Calculated properties

r2SCAN with hybrid band edges run on amorphous Be₀.₉P₀.₁O₁.₁₅/4H-SiC interface (remark: a learned potential made the glass; this method failed a lab check: barrier for electrons) finished: conduction band offset (Be₀.₉P₀.₁O₁.₁₅ minus 4H-SiC) = 2.728 eV
DFT (r2SCAN) run on H-terminated diamond(110) contacted by TaAl₃ finished: energy per unit interface area = 0.93 J/m2
r2SCAN+rVV10 run on PdTe₂(0001)/Nb₅Se₄(110) junction finished: separation work = 0.82 J/m2, shortest nearest-neighbor distance across the interface = 2.79 Å, ΔΦ (PdTe₂ relative to Nb₅Se₄) = 1.11 eV
r2SCAN with HSE06 band edges run on amorphous ZrO₂–CdSr interface (remark: a learned potential made the glass; doubtful) finished: ΦBp = 4.356 eV
r2SCAN with HSE06 band edges run on BeTe(001) contacted by Cd (remark: this method failed a lab check: a barrier's change between two contacts on one III–V crystal; this method failed a lab check: a barrier's change between two nitrides or other such compounds on Si or Ge) finished: ΦBn = 1.95 eV, ΦBp = 0.46 eV
DFT (r2SCAN) run on amorphous Hf₀.₇Nb₀.₃O₁.₅₆N₀.₃₉/SiGe₃ interface (remark: a learned potential made the glass; this method failed its lab check) finished: dielectric layer mass density = 7.808 g/cm³, optical dielectric constant of the insulator = 4.992
DFT (r2SCAN) run on RhSb on ZnO(10-10) finished: energy per unit interface area = 1.61 J/m2
DFT (r2SCAN) run on amorphous HfO₂–crystalline PtTa interface, interfacial oxygen 4.5 nm⁻² (remark: a learned potential made the glass; this method failed its lab check) finished: effective metal work function = 4.454 eV
HSE06 with spin–orbit coupling run on junction between In₀.₆₂₅Al₀.₃₇₅As₀.₃₇₅Sb₀.₆₂₅ and InAs on a (001) InAs substrate finished: CBM of InAs relative to In₀.₆₂₅Al₀.₃₇₅As₀.₃₇₅Sb₀.₆₂₅ = -0.786 eV, VBM of In₀.₆₂₅Al₀.₃₇₅As₀.₃₇₅Sb₀.₆₂₅ relative to InAs = 0.377 eV, calculated energy gap of In₀.₆₂₅Al₀.₃₇₅As₀.₃₇₅Sb₀.₆₂₅ = 0.708 eV, calculated energy gap of InAs = 0.300 eV
DFT (r2SCAN) run on Ge(100) contacted by Gd₃Si₅ finished: energy per unit interface area = -0.21 J/m2
r2SCAN+rVV10 run on R3m ZrCl2(0001) on Ia-3 Mg3P2(100) finished: separation work = 0.22 J/m2, shortest nearest-neighbor distance across the interface = 2.54 Å, dipole potential step across the interface = -0.31 eV
r2SCAN+rVV10 run on Mo₂N(100)/B₆O(101̄1) junction (remark: this method failed a lab check: work of separation) finished: separation work = 3.39 J/m2
r2SCAN+rVV10 with HSE06 band edges run on AgMg(110)/Hf-ended SrHfO₃(101) interface finished: ΦBn = 2.01 eV
r2SCAN+rVV10 with HSE06 band edges run on Pb(001)/LaAlO₃(101̄0) interface finished: ΦBn = 1.53 eV
r2SCAN+rVV10 run on Tc(0001)/VFeSb(110) junction finished: shortest nearest-neighbor distance across the interface = 2.40 Å, dipole potential step across the interface = 0.73 eV
r2SCAN+rVV10 run on Zr₂Ni(110)/RuP₂(010) junction finished: shortest nearest-neighbor distance across the interface = 2.55 Å, dipole potential step across the interface = -1.71 eV
DFT (r2SCAN) run on BeTe(110) contacted by Sn finished: energy per unit interface area = 0.60 J/m2
r2SCAN+rVV10 with HSE06 band edges run on InSb(110) contacted by Ir(110) (remark: this method failed a lab check: a barrier's change between two metals on one substrate) finished: ΦBn = -0.26 eV, ΦBp = 0.35 eV
DFT (r2SCAN) run on WIr on BeTe(001) finished: energy per unit interface area = 1.76 J/m2
DFT (r2SCAN) run on amorphous HfO₂–crystalline TaWN₂ interface, interfacial oxygen 2 nm⁻² (remark: a learned potential made the glass) finished: work function of the metal surface exposed by separating the interface = 5.716 eV, unrelaxed work of separation = 1.976 J/m2
r2SCAN+rVV10 run on LuIr₂(100)/monoclinic HfZrO₄(001) [ferroelectric hafnia (100)] junction finished: shortest nearest-neighbor distance across the interface = 2.10 Å, dipole potential step across the interface = -1.00 eV
hybrid DFT (HSE06) run on Si₀.₅Ge₀.₅/Si(001) heterojunction with Na incorporated interstitially at the interface, impurity sheet density 1.69×10¹⁴ cm⁻² (remark: the alloy is an ordered stand-in) finished: interfacial segregation energy (Si bulk reference) = -0.21 eV, segregation energy from bulk Si₀.₅Ge₀.₅ = 0.03 eV, partition energy in Si₀.₅Ge₀.₅ relative to Si = -0.24 eV
r2SCAN+rVV10 run on Pm-3m TiRe(110) on C2/m Al2O3(100) finished: shortest nearest-neighbor distance across the interface = 2.26 Å, dipole potential step across the interface = 1.43 eV
r2SCAN+rVV10 run on I-4 Ni3P(101) on Cmcm CaTi2O4(001) finished: separation work = 2.37 J/m2, shortest nearest-neighbor distance across the interface = 1.91 Å, ΔΦ (Ni₃P relative to CaTi₂O₄) = 2.10 eV